Within r²SCANh, OsSTe (space group P2_13) is found to have a formation energy from the elements of -0.29 eV per atom.
Be3Se4Zn (space group P-43m) was studied in DFT-HSE06, where its formation energy from the elements equals -0.89 eV per atom.
Heusler Au2InY was studied in DFT-r2SCAN, where its formation energy from the elements equals -0.77 eV per atom.
BBi4Ge5HO17 (space group P1) was studied in r²SCANh, where its formation energy from the elements equals -1.62 eV per atom.